{"formula": "KAs2", "sg": "No. 12", "xc": "LDA", "remark": "doubtful: the gap is so narrow that the bands may be inverted", "effective mass of electrons [m_0]": 0.15}
{"formula": "TeSe2", "sg": "No. 5", "case": "2D form, layer count 2", "xc": "r2SCAN+D3(BJ)+SOC", "effective mass of electrons [m_0]": 0.57}
{"formula": "HfSn4SSe9", "sg": "No. 8", "xc": "EV93", "effective mass of electrons [m_0]": 0.68}
{"formula": "cadmium chloride", "sg": "No. 166", "case": "2D form, layer count 3", "xc": "rev-vdW-DF2", "effective mass of electrons [m_0]": 0.38}
{"formula": "InSbSSe2", "sg": "No. 156", "case": "2D form, layer count 2", "xc": "revTPSS", "effective mass of electrons [m_0]": 0.19}
{"formula": "AgLiCdSiSe2S2", "sg": "No. 1", "xc": "r2SCAN", "effective mass of electrons [m_0]": 0.23}
{"formula": "LaCrF6", "sg": "Fm-3m", "xc": "r2SCAN+rVV10", "remark": "doubtful", "effective mass of electrons [m_0]": 1.95}
{"formula": "ThNAt", "sg": "No. 129", "case": "2D form, layer count 1", "xc": "HSE06+D3(BJ)", "effective mass of electrons [m_0]": 0.47}
{"formula": "Li2ThBr6", "sg": "No. 162", "xc": "r2SCAN+D3(BJ)", "remark": "doubtful", "effective mass of electrons [m_0]": 8.13}
{"formula": "SrB2C2", "sg": "No. 140", "xc": "r2SCAN", "effective mass of electrons [m_0]": 0.89}
{"formula": "orange mercuric iodide", "sg": "No. 141", "case": "2D form, layer count 2", "xc": "HISS", "effective mass of electrons [m_0]": 0.33}
{"formula": "CdZn4SSe4", "sg": "I-4m2", "xc": "HSE12", "effective mass of electrons [m_0]": 0.14}